Simulation summary

a bilayer of GaSe-type Ga2SSe (S-Ga-Ga-Se from the bottom) on HfS2 sliding from AbC AccA to AbC BaaB stacking (stacking listed bottom to top, anions in uppercase, layers strained to a common in-plane lattice constant) was studied in LDA (remark: not checked against measurements), where its peak τ along the sliding path out of AbC AccA stacking equals 393 MPa.
a bilayer of GaSe-type GaInSe2 (Se-Ga-In-Se from the bottom) on SnSe2 sliding from AbC AccA to AbC BaaB stacking (stacking listed bottom to top, anions in uppercase, layers strained to a common in-plane lattice constant) was studied in LDA (remark: not checked against measurements), where its peak τ along the sliding path out of AbC AccA stacking equals 361 MPa.